## BiS<sub>4</sub>Sb<sub>3</sub>Se<sub>2</sub> (space group Cm)
LDA results
CBM effective mass: 0.24 m_0

## Al<sub>4</sub>S<sub>5</sub>Se (space group Cm)
PBEsol+D3 results
remark: doubtful
CBM effective mass: 0.40 m_0